According to r2SCAN+rVV10, an F atom (bonded to Ti of the surface; accepting an H bond from O) of reacted ClF3 (split into Cl (on Ti), 2 × F (on Ti) and HF (with H from the slab, with no bond to the surface)) on TiN(111), with a full layer of O in the places of the next N, and H on one O in three (coverage 1.08 per nm²) (remark: an idealized termination; other products may be lower) has an adsorbate–substrate bond distance d(F–Ti) of 1.79 Å, a H···acceptor distance of the hydrogen bond accepted from O of 1.80 Å and a height above the topmost non-hydrogen atom of the adsorbate-free surface of 2.0 Å.